Formula  Symmetry  Method  Result
AcBrClF  R3m  HSE06  calculated band gap E_g 5.7 eV
V₁₂P₇  P6̄  r²SCAN  PDOS(E_F) of vanadium 3d orbitals per eV per atom of V 0.69; PDOS(E_F) of phosphorus 3p orbitals per eV per atom of P 0.074
Hf₂PtAu₆  C2/m  r²SCAN  imaginary part of the interband dielectric function at 3 eV 15; imaginary part of the interband dielectric function at 5 eV 9.0
CuInMo2O8  C2/c  r²SCAN  bulk modulus −V(∂P/∂V) 129 GPa
C₇H₁₂Cl₃CuNO  P1̄  r2SCAN+rVV10 shifted to the HSE06 gap  n(589 nm) at 46° from the a axis 1.56; n(589 nm) at 56° from the a axis 1.81; refractive index at 589 nm at 32° to the c axis 1.84
LiHfPdIn  F4̄3m  r²SCAN  splitting of the top two valence bands 0.38 eV
Fr₂PdAs₂  Cmcm  r2SCAN+rVV10  effective mass of electrons along the crystallographic a axis 0.55 m_0; electron m* (∥ c) 0.84 m_0; effective electron mass in the b direction 1.1 m_0
Y4PSe3  Cmmm  r²SCAN  mean Bader charge on yttrium atoms 1.73 e; mean Bader charge on phosphorus atoms -2.20 e; mean Bader charge on selenium atoms -1.58 e